Task: estimate the a mean-field microkinetic model on r2SCAN+rVV10//rev-vdW-DF2 (worse than guessing on published processes) result for thermal ALD of MoSi2 on Si-terminated hexagonal MoSi2(10-11) from MoF5, then SiH4, then H2 (doses: 10 Pa for 2 s then 100 Pa for 10 s then 100 Pa for 10 s, with 5 s purges) (remark: this model missed its lab check; some by-products' volatility is assumed; saturation is unsure, as dense layers rebuild the surface; self-limited growth, off the film's composition).
Answer: net Mo growth per cycle (100 °C) 0.73 atoms/nm² and net Si growth per cycle (100 °C) 0.40 atoms/nm²